Calculated properties

With HISS, we obtain for interstitial H near the interface of amorphous HfO2 on amorphous InGa3Zn2O8 (0.9 Å into the amorphous InGa3Zn2O8 from interface 1, bonded to 1 O at charge +1, bonded to 1 O at charge -1, Fermi level at the VBM of amorphous InGa3Zn2O8, against H2 molecules) (remark: one site in one model; not checked against measurements) a defect formation energy in charge state +1 of -4.28 eV. With r2SCAN, we obtain for SiGe (F-43m) with Tl on 1.56% of the Ge sites (3.7×10²⁰ cm⁻³) (ordered alloy, periodic array of neutral dopants, at the undoped r2SCAN lattice, no spin-orbit coupling) (remark: not checked against measurements) a distance of the Fermi level below the top of the valence band when as many holes are added to the undoped host's rigid bands of 0.190 eV and a N(EF) of the undoped host with rigid bands at the same hole concentration of 3e+21 per eV per cm³. Calculations on NH3 adsorbed on a full inhibitor layer of acetic acid (bound by AcOH + OH* → C2H3O2* + H2O; 3.4 per nm²) on amorphous SiO₂ surface with an OH density of 4.1 nm⁻² (1.45 nm² cell) with transition-state theory on ωB97M-V//r²SCAN+rVV10 (remark: r2SCAN+rVV10 missed its lab check on layers' densities and losses; one patch of a glass that a learned potential made; the slab has a lower form) yield a kB T² d ln k_des/dT for molecular desorption at 250 °C of 0.38 eV, a log10 of the rate constant for non-dissociative desorption in s⁻¹ at 150 °C of 11.1, a log10 of the rate constant for non-dissociative desorption in s⁻¹ at 250 °C of 12.0, a log10 of the rate constant for non-dissociative desorption in s⁻¹ at 350 °C of 12.5 and a log10 of the rate constant for non-dissociative desorption in s⁻¹ at 450 °C of 12.9. With r²SCAN ΔSCF on r²SCAN+rVV10 geometries, we obtain for a C atom (bonded to 2 O and C) of gaseous propionic acid (EtCOOH) (isolated molecule) a binding energy Eb of the carbon 1s level with respect to the vacuum level on a scale anchored to one measured peak of 294.97 eV, a ΔEB(C 1s) relative to C bound to 4 H in CH₄(g) of 4.13 eV, a C 1s XPS shift due to initial-state effects, relative to C with 4 bonded H neighbors in CH₄ vapor of 4.26 eV and a C 1s core-level shift minus its initial-state part, relative to C bonded to 4 H in gas-phase CH₄ of -0.13 eV.